DFT results

[r²SCAN] tetragonal NbCo₅ [P4/mmm], (001) surface plane: E_surf = 2.44 J/m^2